Task: estimate the r2SCAN+rVV10 result for a rearranged form of bare β-Si3N4(0001), after replacing 2.0 N per nm² by 3 Cl each (1.50 nm² cell) (remark: a rebuilt layer, which a real surface needn't reach).
Answer: surface-modification-induced change in vacuum level relative to the electrostatic potential at the slab center 0.36 eV

Q: What does r2SCAN+rVV10 give for a shorted MIM capacitor with a monoclinic (P21/c) Hf<sub>0.5</sub>Zr<sub>0.5</sub>O<sub>2</sub>(001) dielectric and Ru(0001) electrodes (8 cation planes thick, ordered alloy, clamped to the polar phase's lattice, twofold axis a along the polar phase's long axis, hcp Ru strained to fit the film, abrupt single-domain model, at the narrower of its two interfaces) (remark: not checked against measurements; the electrode is strained by up to 5.9%)?
A: The 2D density of O(film)···Ru(electrode) close contacts is 11.4 per nm², the minimum distance between O in the film and Ru in the electrode is 2.11 Å, the average O(film)–Ru(electrode) bond length is 2.19 Å, the 2D density of Hf(film)···Ru(electrode) close contacts is 13.9 per nm², the minimum distance between Hf in the film and Ru in the electrode is 2.89 Å and the average Hf(film)–Ru(electrode) bond length is 3.20 Å.

Task: estimate the r2SCAN meta-GGA result for SnO2 (P42/mnm) with Mo on 2.08% of the Sn sites (5.7×10²⁰ cm⁻³) (periodic array of neutral dopants, at the undoped r2SCAN lattice) (remark: not checked against measurements).
Answer: mean lattice strain Δa/a on cell relaxation -0.020 %, fractional change in the c lattice constant if the supercell were relaxed 0.024 %, eigenstrain perpendicular to the c axis -0.042 %, ratio of linear lattice strain to dopant concentration, ε/N -0.35 Å^3 and computed bandgap shift caused solely by the dopants' lattice strain 0.005 eV

Q: What does HSE06-D3//r2SCAN+rVV10 give for CF<sub>2</sub> adsorbed on monolayer WSe<sub>2</sub> (freestanding) (coverage 0.66 per nm², intact) (remark: not checked against measurements)?
A: The E<sub>ads</sub> (negative for stable adsorption) is -0.20 eV.

Task: estimate the LAK on r2SCAN geometries result for an O atom (bonded to 3 In and 1 Zn; 3.77 Å from the defect) at interstitial H (charge -1; as H on metal; nearest metals Zn at 1.8 Å, In at 1.9 Å, Zn at 2.5 Å, In at 2.7 Å and Ga at 3.3 Å) in amorphous InGaZnO_x (In/Ga/Zn molar ratio 3/1/2) (remark: such values missed their lab check; a learned potential made the glass; usually not the lowest form at this charge; includes a lasting rearrangement of the glass).
Answer: oxygen-17 quadrupolar coupling C_Q 2.35 MHz

Task: estimate the rev-vdW-DF2 result for solid-phase Al(C<sub>2</sub>H<sub>7</sub>N)H<sub>3</sub> (with C<sub>2</sub>H<sub>7</sub>N given by the SMILES CNC) (molecular crystal, space group P21/c, 4 formula units per primitive cell) (remark: this method missed its lab check on differences between like compounds; melting and decomposition are ignored; this method overstates metal-organics' vapor pressures, on average over tenfold; this functional's sublimation energies depend on the pseudopotentials).
Answer: log10 VP (Pa, 25 °C) -0.4, log10 VP (Pa, 75 °C) 1.8, log10 VP (Pa, 125 °C) 3.4 and sublimation temperature T<sub>sub</sub> at a vapour pressure of 1 mmHg 358 K

Q: What does HSE06 hybrid DFT give for interstitial H near the strained-Si<sub>0.5</sub>Ge<sub>0.5</sub>/Si(001) interface (pseudomorphic) (4.1 Å into the Si from interface 1, bonded to 2 Si at charge +1, bonded to 1 Si at charge -1) (remark: one site in one model; this method missed its lab check)?
A: The isotropic Si-29 hyperfine coupling constant of the atom with the largest spin density, charge state 0 is -114.3 MHz.

Task: estimate the r2SCAN+rVV10 result for an antiparallel bilayer of MoSe2 on WSe2 with its upper layer shifted 1/6 of the cell's long diagonal from AbA AcA stacking (sites lettered from the bottom, anions in capitals, strained to a common lattice, AbA BaB is at 1/3) (remark: not checked against measurements).
Answer: E − E(AbA BaB) 46.45 meV per unit cell, van der Waals gap (distance between facing atomic planes) 3.600 Å and electrostatic potential offset between vacuum plateaus (top minus bottom) -23.4 mV